- amorphous InGaZnO4 with a low mass density of 5.53 g cm⁻³, O atom (bonded to 1 In, 1 Ga and 1 Zn; 3.98 Å from the defect) at interstitial H (charge +1; as a hydroxyl; nearest metals Zn at 2.5 Å, In at 2.6 Å, Zn at 2.6 Å, Ga at 2.7 Å and Zn at 2.9 Å): r2SCAN (remark: such values missed their lab check; a learned potential made the glass; the structure isn't a minimum in HSE06; includes a lasting rearrangement of the glass) NQCC C_Q for ¹⁷O 4.69 MHz, quadrupolar asymmetry 0.79